{"formula": "monoclinic ordered Sb2Te1.5Se1.5 (010) surface", "sg": "Cm", "xc": "r2SCAN+D4", "remark": "perhaps lowered by a distortion", "E_surf [J/m2]": 0.36}
{"formula": "monoclinic HoICl2", "sg": "C2/m", "xc": "r2SCAN+D4", "shear elastic modulus [GPa]": 6, "E-modulus [GPa]": 15}